According to rev-vdW-DF2, the reaction HCOOH* → HCO* + OH* on Ru(0001) precovered with 1.9 (MeCp) per nm² (1.59 nm² cell) (remark: this method missed its lab check on clean surfaces' barriers; an adsorbed state may be short-lived) has a transition-state energy relative to the separately adsorbed products of 0.94 eV.